Relaxed structures from a DFT study of interstitial H in amorphous In-Ge oxide (In:Ge = 5:1)

They can include metastable forms and reference structures, such as a clean host or a free molecule. Learned potentials proposed many of the starting structures, and made any amorphous part.

A periodic cell (Ge10HIn50O95, charge +1), relaxed in r2SCAN:
156
Lattice="12.7206 0 0 0 12.7206 0 0 0 12.7206" pbc="T T T"
In 4.949 3.388 0.09
O 3.99 5.46 0.06
O 8.172 7.152 0.199
O 9.642 4.622 0.341
In 6.01 6.468 0.385
O 4.649 11.635 0.562
O 6.699 4.494 0.675
O 11.763 6.879 0.83
O 0.649 9.688 0.818
Ge 9.882 12.257 0.81
In 6.723 12.396 0.833
Ge 10.07 2.854 0.865
In 0.395 11.918 0.967
O 5.825 8.449 1.057
In 11.327 9 1.071
O 0.426 1.261 1.226
In 7.94 9.112 1.196
O 8.407 2.5 1.408
O 10.392 1.063 1.535
In 9.729 6.291 1.574
O 11.111 11.146 1.69
O 8.519 11.417 1.798
O 3.089 0.691 1.931
O 11.36 3.414 1.92
O 1.427 3.979 1.892
In 3.075 5.437 1.913
O 4.227 3.523 2.056
Ge 7.608 3.901 2.057
O 9.556 8.29 2.299
O 5.253 6.236 2.473
O 3.644 9.723 2.617
O 2.293 7.169 2.695
In 1.606 9.189 2.749
In 3.972 11.742 2.723
In 11.921 1.639 2.925
O 8.574 5.09 2.906
O 6.002 12.336 2.892
O 0.808 11.388 3.045
In 2.766 2.46 3.096
In 12.583 4.699 3.097
In 5.144 8.285 3.099
O 12.166 8.797 3.075
O 6.576 3.208 3.31
O 7.147 9.182 3.406
O 11.006 6.21 3.48
In 11.396 10.988 3.839
In 7.769 11.199 3.78
In 5.177 4.689 3.868
O 3.115 4.68 4.101
In 6.103 1.349 4.174
O 1.025 1.783 4.151
Ge 12.227 7.459 4.3
O 11.109 0.393 4.38
O 11.543 3.484 4.538
In 8.996 8.314 4.484
O 9.559 10.312 4.457
O 3.997 1.472 4.625
O 0.492 5.981 4.633
O 7.822 0.305 4.688
O 3.101 11.504 4.745
In 2.532 6.649 4.841
O 1.217 8.41 4.844
In 1.269 12.478 4.84
In 9.886 4.908 4.87
O 4.513 7.505 4.906
O 8.647 3.267 5.323
O 6.218 5.11 5.641
O 8.753 6.578 5.586
O 11.283 8.143 5.624
O 5.542 10.601 5.561
O 12.564 11.09 5.635
In 9.449 1.061 5.67
In 12.62 2.366 5.987
O 5.959 2.494 5.981
Ge 7.187 3.71 6.221
Ge 3.913 11.004 6.191
O 8.065 9.177 6.458
In 0.274 9.258 6.489
O 0.858 0.629 6.732
In 4.095 1.743 6.732
In 5.177 6.715 6.704
O 3.173 6.093 6.801
Ge 6.547 9.922 6.877
O 2.869 9.818 6.976
O 9.815 11.845 6.955
O 10.917 1.716 7.063
O 10.421 5.072 7.076
O 0.404 3.906 7.246
O 4.026 12.328 7.327
O 8.079 1.508 7.356
In 11.85 12.265 7.396
O 5.442 8.759 7.527
In 9.745 9.752 7.601
O 7.804 4.24 7.792
In 8.721 6.368 7.757
O 2.994 2.936 7.96
O 11.747 9.989 8.041
O 6.797 11.212 8.014
Ge 11.798 4.705 8.077
In 2.107 4.918 8.07
O 1.139 8.256 8.118
H 6.248 1.742 8.228
O 6.507 6.458 8.313
In 9.337 2.771 8.425
O 5.337 1.569 8.53
In 8.469 12.54 8.466
O 10.01 7.884 8.601
Ge 2.599 9.102 8.602
O 0.098 5.944 8.728
In 12.066 7.836 9.242
In 5.104 12.218 9.23
O 11.038 3.695 9.325
O 3.607 7.845 9.286
O 9.322 10.817 9.511
O 12.268 12.249 9.505
In 5.733 8.158 9.564
O 9.603 1.079 9.728
O 2.236 10.376 9.76
In 3.674 2.78 9.949
In 6.746 4.933 9.899
O 2.853 4.804 9.968
O 8.674 5.88 9.969
O 7.636 8.703 10.104
O 6.998 12.684 10.127
In 1.534 12.486 10.173
O 3.513 0.503 10.278
O 8.226 3.363 10.346
O 5.328 10.308 10.301
In 7.52 10.681 10.646
In 11.045 10.691 10.645
In 11.411 1.167 10.712
O 5.46 3.524 10.733
O 12.407 9.199 10.789
O 0.681 1.632 10.932
O 11.105 6.545 10.929
In 10.027 4.514 11.019
O 5.616 6.566 10.981
In 9.147 7.66 11.031
In 3.297 6.502 11.094
In 7.69 1.623 11.26
O 1.206 7.067 11.536
In 1.577 9.374 11.68
O 10.424 2.53 11.909
O 12.58 4.503 12.011
O 3.067 2.523 12.122
Ge 12.484 6.229 12.056
O 3.389 8.486 12.053
O 1.839 11.75 12.144
O 11.189 12.18 12.132
O 9.918 9.367 12.178
O 8.549 0.054 12.401
In 4.903 9.79 12.396
In 3.495 0.483 12.549
O 5.944 1.409 12.598
O 6.973 10.454 12.604
In 0.976 2.872 12.679

A periodic cell (Ge10HIn50O95, charge +1), relaxed in HSE06:
156
Lattice="12.7206 0 0 0 12.7206 0 0 0 12.7206" pbc="T T T"
In 4.936 3.391 0.096
O 3.974 5.47 0.072
O 8.158 7.156 0.205
O 9.662 4.628 0.335
In 5.995 6.468 0.386
O 4.651 11.633 0.558
O 6.689 4.495 0.671
O 11.738 6.892 0.806
O 0.644 9.69 0.811
Ge 9.869 12.267 0.812
In 6.714 12.39 0.82
Ge 10.078 2.86 0.859
O 5.801 8.451 1.047
In 0.401 11.906 0.99
In 11.318 9.001 1.077
O 0.419 1.244 1.233
In 7.911 9.097 1.205
O 8.422 2.525 1.408
O 10.393 1.067 1.525
In 9.727 6.293 1.568
O 11.111 11.152 1.688
O 8.52 11.414 1.78
O 3.101 0.687 1.945
O 11.356 3.397 1.933
O 1.433 3.963 1.916
In 3.069 5.423 1.925
Ge 7.611 3.914 2.046
O 4.217 3.521 2.051
O 9.54 8.284 2.295
O 5.29 6.24 2.469
O 2.399 7.207 2.69
In 1.614 9.182 2.746
O 3.641 9.752 2.66
In 3.992 11.754 2.734
In 11.919 1.627 2.923
O 8.573 5.101 2.889
O 6.011 12.36 2.882
O 12.189 8.767 3.048
In 2.78 2.451 3.11
In 12.579 4.666 3.101
In 5.114 8.276 3.085
O 0.798 11.375 3.055
O 6.576 3.223 3.295
O 7.132 9.202 3.39
O 11.015 6.19 3.47
In 11.391 11.001 3.834
In 7.784 11.209 3.754
In 5.196 4.708 3.857
O 3.148 4.707 4.091
In 6.13 1.369 4.17
O 1.028 1.769 4.155
Ge 12.235 7.441 4.266
O 11.1 0.392 4.368
O 9.562 10.306 4.42
O 11.555 3.491 4.55
In 8.975 8.324 4.475
O 4.041 1.531 4.637
O 0.533 5.993 4.551
O 7.837 0.305 4.671
In 2.556 6.664 4.833
O 1.226 8.407 4.835
O 3.111 11.568 4.769
In 1.246 12.469 4.845
In 9.89 4.923 4.869
O 4.542 7.488 4.904
O 8.66 3.28 5.312
O 6.216 5.093 5.645
O 8.75 6.597 5.582
O 11.301 8.117 5.588
O 5.531 10.619 5.602
O 12.553 11.074 5.627
In 9.446 1.043 5.684
In 12.603 2.359 5.993
O 6.013 2.48 5.997
Ge 7.212 3.717 6.214
Ge 3.913 11.046 6.209
O 8.071 9.229 6.442
In 0.242 9.234 6.46
O 0.806 0.612 6.722
In 4.147 1.769 6.743
In 5.18 6.694 6.702
O 3.177 6.082 6.791
Ge 6.543 9.925 6.889
O 10.454 5.13 7.038
O 2.91 9.853 7.012
O 9.817 11.845 6.981
O 10.898 1.728 7.053
O 0.404 3.895 7.257
O 4.043 12.366 7.339
O 8.092 1.485 7.37
In 11.846 12.232 7.412
O 5.488 8.718 7.525
In 9.719 9.751 7.63
O 7.85 4.237 7.776
In 8.729 6.348 7.757
O 3.03 2.942 7.967
O 11.721 9.972 8.008
O 6.797 11.195 8.043
Ge 11.799 4.723 8.055
In 2.117 4.908 8.058
O 1.129 8.298 8.103
H 6.277 1.723 8.227
O 6.495 6.415 8.318
In 9.342 2.746 8.431
O 5.37 1.571 8.543
In 8.471 12.532 8.486
O 9.996 7.872 8.594
Ge 2.587 9.123 8.61
O 0.1 5.963 8.691
In 12.055 7.834 9.223
In 5.1 12.236 9.245
O 11.001 3.745 9.295
O 3.596 7.868 9.29
O 9.309 10.802 9.529
O 12.266 12.225 9.519
In 5.723 8.13 9.558
O 9.615 1.072 9.729
O 2.216 10.376 9.783
In 6.737 4.929 9.913
In 3.661 2.795 9.963
O 2.848 4.818 9.956
O 8.656 5.873 9.985
O 7.617 8.678 10.117
O 7 12.67 10.139
In 1.523 12.48 10.205
O 3.501 0.506 10.284
O 8.207 3.342 10.348
O 5.318 10.309 10.301
In 7.486 10.653 10.627
In 11.396 1.131 10.741
O 5.437 3.54 10.741
In 11.028 10.665 10.662
O 12.405 9.194 10.752
O 11.104 6.519 10.918
O 0.655 1.612 10.952
In 10 4.506 11.011
O 5.6 6.561 10.987
In 9.133 7.645 11.044
In 3.283 6.502 11.102
In 7.651 1.619 11.265
O 1.196 7.067 11.548
In 1.556 9.347 11.679
O 10.458 2.55 11.908
O 12.631 4.512 12.048
O 3.379 8.5 12.041
O 3.058 2.514 12.125
Ge 12.473 6.226 12.052
O 11.141 12.16 12.128
O 9.942 9.332 12.165
O 1.834 11.772 12.17
O 8.528 0.099 12.433
In 4.895 9.793 12.386
In 3.489 0.481 12.562
O 5.928 1.41 12.599
O 6.979 10.447 12.597
In 0.972 2.854 12.69

A periodic cell (Ge10In50O95), relaxed in r2SCAN:
155
Lattice="12.7206 0 0 0 12.7206 0 0 0 12.7206" pbc="T T T"
In 4.951 3.252 0.006
In 6.05 6.365 0.338
O 8.171 7.003 0.251
O 9.649 4.533 0.434
O 6.707 4.367 0.573
O 4.743 11.694 0.68
O 11.737 6.873 0.847
O 0.7 9.644 0.845
Ge 9.944 12.106 0.763
In 0.392 11.88 0.866
In 6.805 12.431 0.927
Ge 9.986 2.765 0.982
O 5.837 8.354 0.985
In 7.97 9.045 1.144
In 11.344 8.972 1.088
O 0.475 1.226 1.186
O 10.331 0.935 1.527
O 8.364 2.44 1.637
In 9.729 6.213 1.629
O 1.324 4.155 1.738
O 11.175 11.075 1.721
In 3.09 5.382 1.841
O 8.596 11.349 1.844
O 4.114 3.463 1.906
O 3.09 0.642 2.048
Ge 7.471 3.876 2.072
O 11.201 3.279 2.165
O 5.412 6.113 2.394
O 9.526 8.206 2.354
O 3.787 9.852 2.529
O 2.811 7.323 2.601
In 11.937 1.413 2.814
In 1.757 9.245 2.75
O 8.414 5.1 2.925
In 4.992 8.158 2.946
In 4.233 11.846 2.876
O 0.857 11.433 2.999
O 6.233 12.526 3.027
In 2.772 2.499 3.117
O 12.236 8.764 3.128
O 6.383 3.254 3.315
In 12.605 4.447 3.273
O 7.114 9.127 3.351
O 10.84 6.155 3.552
In 7.875 11.047 3.801
O 0.768 2.373 3.947
In 11.55 10.862 3.887
O 3.097 4.694 3.998
In 5.186 4.854 4
Ge 12.011 7.344 4.199
O 0.603 6.167 4.25
O 11.303 0.239 4.362
In 6.979 1.54 4.401
In 8.713 8.071 4.359
O 9.758 9.985 4.624
In 2.618 6.702 4.724
In 1.507 12.565 4.66
O 3.14 1.317 4.819
O 8.791 2.654 4.787
In 9.548 4.59 4.827
O 4.781 7.169 4.817
O 1.734 8.613 4.788
O 3.224 11.351 4.799
O 11.491 3.851 4.947
O 8.087 12.617 4.985
O 8.713 6.389 5.596
O 5.59 10.468 5.595
O 0.105 11.073 5.639
In 9.733 0.963 5.693
O 11.622 8.053 5.755
O 5.667 1.957 5.947
In 0 2.494 5.972
O 5.771 4.823 5.974
Ge 4.007 10.913 6.269
O 8.057 8.992 6.352
In 0.662 9.207 6.42
O 1.106 0.733 6.516
O 3.05 6.197 6.734
In 5.091 6.7 6.829
In 3.317 1.458 6.886
In 10.117 9.604 6.88
Ge 6.63 9.813 6.886
Ge 5.837 3.353 6.968
O 10.088 11.723 6.955
O 11.221 1.568 7.076
O 2.913 9.747 7.078
O 8.303 1.35 7.258
In 12.119 12.29 7.308
O 0.423 3.973 7.402
O 10.003 4.614 7.374
O 4.151 12.21 7.465
O 5.461 8.727 7.59
O 4.293 3.164 7.806
In 8.691 6.435 7.768
O 11.98 9.862 7.958
O 6.891 11.078 8.031
O 7.138 3.761 8.054
Ge 11.619 4.493 8.146
In 1.712 5.679 8.159
O 1.264 7.982 8.188
O 6.593 6.454 8.296
O 9.996 7.969 8.263
In 8.592 12.38 8.383
In 9.07 2.807 8.455
O 12.366 5.996 8.64
O 2.347 1.637 8.747
Ge 2.676 8.977 8.687
In 11.919 7.976 9.141
O 3.725 7.703 9.268
In 5.177 11.926 9.364
O 12.443 12.378 9.408
O 11.037 3.47 9.471
In 5.879 8.146 9.629
O 9.43 10.848 9.595
O 9.553 1.067 9.723
O 2.64 4.962 9.834
O 2.217 10.247 9.759
In 3.445 2.99 9.87
In 6.72 4.859 9.913
O 8.703 5.85 9.94
O 7.034 12.639 10.047
In 1.721 0.131 10.094
O 7.748 8.719 10.238
O 8.22 3.37 10.44
O 5.41 10.126 10.404
In 11.276 10.87 10.391
O 3.823 0.213 10.54
In 11.39 1.314 10.603
O 5.29 3.517 10.656
O 12.309 9.184 10.83
In 7.768 10.715 10.838
O 11.046 6.593 10.946
O 0.59 1.723 11.039
O 5.667 6.503 10.951
In 10.027 4.461 11.098
In 3.312 6.534 11.116
In 7.864 1.502 11.236
In 9.149 7.594 11.161
O 1.177 7.044 11.535
In 1.552 9.409 11.651
O 10.237 2.393 12.003
O 12.41 4.505 11.967
Ge 12.434 6.244 12.05
O 3.371 8.516 12.042
O 1.798 11.764 12.042
O 3.01 2.45 12.067
O 11.283 12.12 12.117
O 8.613 12.535 12.325
O 9.755 9.301 12.419
In 4.892 9.816 12.498
In 3.448 0.41 12.644
O 6.185 1.43 12.605
In 0.962 2.937 12.703
O 4 5.427 12.711
O 6.946 10.466 12.698

A periodic cell (Ge10In50O95), relaxed in HSE06:
155
Lattice="12.7206 0 0 0 12.7206 0 0 0 12.7206" pbc="T T T"
In 4.944 3.24 0.005
In 6.038 6.368 0.337
O 8.158 7.002 0.262
O 9.657 4.542 0.434
O 6.688 4.371 0.577
O 4.735 11.665 0.666
O 11.724 6.886 0.829
O 0.697 9.643 0.844
Ge 9.938 12.123 0.773
In 0.388 11.875 0.887
In 6.793 12.415 0.907
Ge 9.989 2.777 0.988
O 5.834 8.358 0.986
In 7.976 9.04 1.142
In 11.342 8.973 1.106
O 0.484 1.217 1.202
O 10.334 0.947 1.53
O 8.374 2.469 1.647
In 9.733 6.219 1.626
O 1.327 4.154 1.746
O 11.181 11.086 1.723
In 3.088 5.368 1.843
O 8.609 11.33 1.826
O 4.091 3.449 1.887
O 3.125 0.635 2.062
Ge 7.472 3.898 2.064
O 11.214 3.28 2.156
O 5.431 6.118 2.397
O 9.516 8.194 2.364
O 2.821 7.312 2.6
O 3.783 9.844 2.574
In 1.762 9.229 2.749
In 11.942 1.423 2.812
O 8.425 5.107 2.915
In 4.985 8.147 2.939
In 4.249 11.828 2.87
O 0.864 11.435 3.015
O 6.241 12.504 2.997
In 2.781 2.49 3.13
O 12.251 8.759 3.121
O 6.388 3.279 3.307
In 12.611 4.446 3.272
O 7.128 9.147 3.35
O 10.869 6.147 3.527
In 7.894 11.06 3.775
O 0.765 2.391 3.947
In 11.564 10.882 3.886
O 3.125 4.701 3.987
In 5.199 4.875 4.006
O 0.617 6.168 4.231
Ge 12.024 7.337 4.179
O 11.309 0.25 4.351
In 7.012 1.574 4.382
In 8.709 8.091 4.357
O 9.782 9.994 4.612
In 2.626 6.698 4.719
In 1.515 12.56 4.677
O 8.806 2.678 4.806
In 9.559 4.606 4.813
O 4.787 7.162 4.814
O 1.748 8.608 4.785
O 3.251 11.392 4.82
O 3.102 1.348 4.853
O 11.495 3.868 4.945
O 8.125 12.652 4.912
O 8.737 6.405 5.585
O 5.59 10.478 5.633
O 0.11 11.082 5.643
In 9.74 0.972 5.691
O 11.642 8.049 5.727
O 5.707 1.962 5.916
In 12.713 2.504 5.966
O 5.75 4.813 5.984
O 8.067 9.029 6.328
Ge 4.014 10.93 6.288
In 0.665 9.206 6.398
O 1.097 0.74 6.524
O 3.048 6.192 6.729
In 5.088 6.692 6.824
In 10.131 9.605 6.847
In 3.272 1.444 6.915
Ge 6.64 9.813 6.896
Ge 5.828 3.335 6.958
O 10.091 11.714 6.972
O 11.234 1.553 7.051
O 2.933 9.762 7.097
O 8.334 1.336 7.267
In 12.116 12.294 7.313
O 0.396 3.979 7.405
O 9.992 4.62 7.393
O 4.159 12.222 7.483
O 5.498 8.698 7.587
O 4.293 3.115 7.794
In 8.696 6.435 7.766
O 11.984 9.842 7.918
O 6.906 11.067 8.046
O 7.109 3.727 8.066
In 1.698 5.689 8.144
Ge 11.604 4.503 8.16
O 1.27 7.981 8.16
O 9.998 7.969 8.223
O 6.601 6.43 8.28
In 8.603 12.376 8.394
In 9.05 2.808 8.465
O 12.362 6.007 8.634
Ge 2.671 8.967 8.686
O 2.348 1.645 8.789
In 11.91 7.99 9.104
O 3.731 7.709 9.268
In 5.168 11.924 9.381
O 12.433 12.37 9.415
O 11.016 3.485 9.476
In 5.892 8.121 9.62
O 9.426 10.871 9.635
O 9.544 1.076 9.732
O 2.643 4.988 9.81
O 2.2 10.205 9.776
In 3.435 3.025 9.865
In 6.713 4.852 9.908
O 8.689 5.84 9.947
In 1.694 0.163 10.134
O 7.024 12.627 10.051
O 7.759 8.69 10.233
O 8.2 3.354 10.444
O 5.434 10.111 10.393
In 11.27 10.876 10.412
O 3.793 0.151 10.559
In 11.363 1.308 10.629
O 5.264 3.541 10.663
O 12.294 9.183 10.791
In 7.736 10.686 10.807
O 5.67 6.499 10.948
O 11.028 6.564 10.951
O 0.55 1.724 11.063
In 10 4.455 11.099
In 3.303 6.544 11.118
In 7.847 1.488 11.234
In 9.144 7.574 11.183
O 1.165 7.051 11.536
In 1.53 9.384 11.65
O 10.236 2.41 12.013
O 12.448 4.51 11.983
Ge 12.424 6.242 12.044
O 3.366 8.525 12.033
O 3.003 2.427 12.058
O 1.769 11.78 12.059
O 11.256 12.119 12.124
O 9.763 9.261 12.441
O 8.598 12.57 12.357
In 4.902 9.801 12.476
O 6.178 1.426 12.602
In 3.436 0.388 12.654
In 0.965 2.931 12.719
O 3.989 5.451 12.716
O 6.959 10.455 12.682

A periodic cell (Ge10HIn50O95, charge +1), relaxed in r2SCAN:
156
Lattice="12.7206 0 0 0 12.7206 0 0 0 12.7206" pbc="T T T"
In 5.04 3.274 0.093
O 4.038 5.386 0.067
O 8.176 7.096 0.243
O 9.722 4.524 0.448
In 6.038 6.375 0.392
O 4.616 11.685 0.537
O 6.782 4.401 0.685
O 11.744 6.841 0.826
O 0.676 9.668 0.84
In 0.284 11.855 0.837
Ge 9.858 12.122 0.797
In 6.714 12.383 0.86
O 0.478 1.214 1.001
Ge 10.101 2.738 0.959
O 5.756 8.357 1.058
In 11.304 8.934 1.068
In 7.854 9.024 1.28
O 10.436 0.906 1.505
In 9.721 6.243 1.621
O 8.501 2.423 1.655
O 11.02 10.994 1.661
O 1.444 3.957 1.874
In 3.144 5.301 1.919
O 8.461 11.48 1.867
O 2.999 0.64 1.981
O 11.443 3.195 1.989
O 4.263 3.412 2.042
Ge 7.627 3.848 2.128
O 9.533 8.253 2.333
O 5.375 6.126 2.489
O 3.605 9.732 2.55
O 2.681 7.156 2.702
In 1.658 8.966 2.655
In 3.961 11.734 2.743
In 12.09 1.337 2.814
O 5.964 12.322 2.918
O 8.55 5.079 2.972
O 12.244 8.723 3.02
O 0.411 11.908 3.014
In 2.787 2.441 3.135
In 12.549 4.549 3.123
In 5.009 8.161 3.054
O 6.564 3.174 3.366
O 7.09 9.145 3.412
O 11.004 6.163 3.479
In 7.706 11.169 3.822
In 11.294 11.091 3.862
In 5.233 4.687 3.96
O 3.167 4.602 4.114
In 6.065 1.319 4.214
O 0.992 1.879 4.168
Ge 12.231 7.393 4.241
O 11.011 0.478 4.423
O 0.589 5.966 4.444
In 8.935 8.29 4.492
O 9.526 10.282 4.471
O 3.947 1.369 4.662
O 11.479 3.609 4.674
O 2.991 11.421 4.717
O 7.732 0.241 4.803
O 1.286 8.367 4.792
In 9.842 4.915 4.931
In 2.578 6.588 4.872
O 4.563 7.411 4.931
In 1.255 12.537 4.87
O 8.6 3.257 5.388
O 5.461 10.568 5.546
O 11.345 8.068 5.598
O 12.561 11.083 5.605
In 9.38 1.109 5.675
O 6.237 5.1 5.736
O 8.771 6.586 5.652
In 12.52 2.382 5.993
O 5.877 2.498 5.997
Ge 3.837 10.973 6.177
Ge 7.145 3.657 6.31
In 0.292 9.232 6.42
O 8.008 9.191 6.446
O 0.797 0.653 6.738
In 4.048 1.688 6.767
O 3.172 6.038 6.837
In 5.173 6.703 6.778
O 2.826 9.748 6.941
Ge 6.484 9.926 6.872
O 9.773 11.829 6.951
O 10.857 1.706 7.109
O 10.35 4.983 7.23
O 0.365 3.874 7.309
O 3.939 12.276 7.338
O 8.028 1.529 7.4
In 11.8 12.249 7.37
O 5.406 8.764 7.569
In 9.703 9.741 7.598
In 8.692 6.341 7.822
O 7.741 4.216 7.873
O 2.973 2.906 7.988
O 11.726 9.934 7.989
O 6.731 11.238 7.976
In 2.081 4.878 8.113
O 1.115 8.196 8.067
Ge 11.776 4.65 8.186
H 6.213 1.698 8.279
O 6.521 6.486 8.365
O 5.296 1.507 8.55
In 9.333 2.773 8.453
In 8.426 12.518 8.457
O 9.964 7.877 8.61
Ge 2.576 9.031 8.572
O 0.074 5.913 8.794
In 12.03 7.828 9.188
O 3.597 7.801 9.29
In 5.099 12.167 9.265
O 11.054 3.616 9.443
O 9.308 10.797 9.502
O 12.244 12.226 9.468
In 5.731 8.187 9.619
O 9.607 1.037 9.736
O 2.217 10.324 9.709
In 6.735 4.902 9.923
In 3.664 2.732 9.968
O 2.8 4.755 10.022
O 8.654 5.858 10.038
In 1.522 12.448 10.073
O 7.008 12.655 10.137
O 7.622 8.727 10.208
O 3.485 0.45 10.289
O 8.234 3.342 10.363
O 5.342 10.298 10.363
In 11.05 10.662 10.604
In 11.434 1.17 10.715
O 5.428 3.516 10.732
O 0.709 1.636 10.841
O 12.404 9.154 10.763
In 7.585 10.707 10.786
O 11.08 6.513 10.933
O 5.609 6.55 10.996
In 9.987 4.466 11.099
In 3.313 6.457 11.124
In 9.14 7.644 11.063
In 7.909 1.533 11.267
O 1.214 7.012 11.604
In 1.567 9.339 11.647
O 10.247 2.379 11.963
O 12.506 4.456 12.017
Ge 12.46 6.194 12.043
O 3.106 2.462 12.136
O 3.371 8.467 12.056
O 1.767 11.666 12.055
O 11.262 12.115 12.118
O 9.926 9.349 12.158
O 8.607 12.494 12.282
In 4.868 9.783 12.444
In 3.28 0.409 12.583
O 6.229 1.448 12.639
In 1.021 2.896 12.616
O 6.923 10.4 12.716

A periodic cell (Ge10HIn50O95, charge +1), relaxed in HSE06:
156
Lattice="12.7206 0 0 0 12.7206 0 0 0 12.7206" pbc="T T T"
O 6.938 10.391 0.014
In 5.04 3.264 0.089
O 4.024 5.401 0.072
O 8.162 7.093 0.246
O 9.736 4.528 0.434
In 6.021 6.367 0.383
O 4.618 11.677 0.533
O 6.77 4.399 0.683
O 11.709 6.851 0.793
O 0.665 9.679 0.839
In 0.272 11.856 0.849
Ge 9.844 12.138 0.818
In 6.707 12.382 0.862
O 0.474 1.213 1.005
Ge 10.106 2.75 0.954
O 5.728 8.351 1.046
In 11.29 8.934 1.083
In 7.814 8.982 1.294
O 10.443 0.919 1.496
O 8.507 2.445 1.642
In 9.721 6.236 1.615
O 10.987 10.988 1.673
O 1.449 3.937 1.892
In 3.144 5.271 1.921
O 8.443 11.551 1.882
O 3.002 0.622 1.99
O 11.428 3.193 2.007
O 4.245 3.393 2.013
Ge 7.622 3.855 2.12
O 9.511 8.239 2.333
O 5.415 6.128 2.478
In 1.665 8.924 2.635
O 3.587 9.738 2.594
O 2.74 7.152 2.683
In 3.968 11.728 2.747
In 12.091 1.345 2.813
O 5.951 12.343 2.921
O 8.553 5.078 2.955
In 4.969 8.138 3.034
O 12.284 8.649 2.975
O 0.357 11.943 3.015
In 2.802 2.425 3.141
In 12.559 4.519 3.133
O 6.551 3.197 3.359
O 7.077 9.165 3.399
O 11.015 6.13 3.463
In 7.696 11.186 3.81
In 11.245 11.156 3.873
In 5.259 4.734 3.969
O 3.206 4.617 4.096
In 6.078 1.344 4.212
O 0.995 1.868 4.173
Ge 12.231 7.356 4.204
O 10.982 0.51 4.419
O 0.623 5.971 4.381
O 9.507 10.285 4.439
In 8.9 8.306 4.481
O 3.985 1.432 4.676
O 11.5 3.627 4.697
O 3.002 11.491 4.739
O 7.734 0.253 4.791
O 1.323 8.363 4.776
In 9.851 4.928 4.932
In 2.593 6.587 4.866
O 4.593 7.356 4.915
In 1.223 12.529 4.867
O 8.612 3.269 5.388
O 8.767 6.605 5.635
O 11.373 8.039 5.559
O 5.456 10.58 5.578
O 12.543 11.068 5.579
In 9.366 1.113 5.695
O 6.239 5.086 5.757
In 12.5 2.374 6.008
O 5.93 2.482 6.025
Ge 3.842 11.016 6.19
Ge 7.17 3.664 6.317
In 0.277 9.211 6.37
O 8.014 9.231 6.441
O 0.74 0.631 6.724
In 4.096 1.712 6.78
O 3.174 6.023 6.829
In 5.171 6.688 6.785
Ge 6.483 9.928 6.884
O 2.869 9.787 6.968
O 9.776 11.825 6.978
O 10.833 1.721 7.11
O 10.387 5.067 7.179
O 0.363 3.866 7.322
O 3.964 12.314 7.344
O 8.04 1.507 7.426
In 11.797 12.208 7.387
O 5.448 8.728 7.567
In 9.685 9.739 7.625
In 8.7 6.331 7.817
O 7.79 4.211 7.87
O 11.71 9.915 7.934
O 3.001 2.907 7.996
O 1.114 8.241 8.041
O 6.729 11.226 7.999
In 2.086 4.866 8.105
Ge 11.773 4.681 8.158
H 6.235 1.69 8.296
O 6.52 6.453 8.367
In 9.338 2.74 8.475
In 8.431 12.504 8.478
O 5.321 1.511 8.571
O 9.955 7.872 8.606
Ge 2.569 9.057 8.575
O 0.078 5.94 8.753
In 12.028 7.841 9.152
O 3.592 7.832 9.291
In 5.103 12.18 9.281
O 11.016 3.676 9.405
O 9.306 10.783 9.525
O 12.241 12.195 9.482
In 5.733 8.169 9.616
O 2.205 10.33 9.724
O 9.614 1.023 9.756
In 6.738 4.898 9.93
In 3.662 2.743 9.976
O 2.808 4.773 10.006
O 8.642 5.852 10.05
In 1.513 12.442 10.1
O 7.016 12.636 10.149
O 7.612 8.711 10.232
O 3.477 0.442 10.291
O 8.226 3.321 10.372
O 5.351 10.298 10.37
In 11.035 10.639 10.642
O 5.416 3.534 10.737
O 12.412 9.156 10.716
In 11.425 1.121 10.753
In 7.57 10.687 10.792
O 0.684 1.615 10.853
O 11.079 6.49 10.917
O 5.595 6.549 10.994
In 9.972 4.462 11.09
In 3.3 6.465 11.128
In 9.137 7.629 11.072
In 7.904 1.516 11.271
O 1.205 7.019 11.618
In 1.547 9.332 11.649
O 10.28 2.394 11.963
O 12.552 4.465 12.037
Ge 12.449 6.194 12.034
O 3.359 8.489 12.046
O 3.102 2.444 12.127
O 9.956 9.316 12.145
O 1.757 11.679 12.076
O 11.258 12.094 12.138
O 8.616 12.495 12.287
In 4.869 9.784 12.431
In 3.271 0.399 12.595
O 6.238 1.441 12.639
In 1.02 2.881 12.617
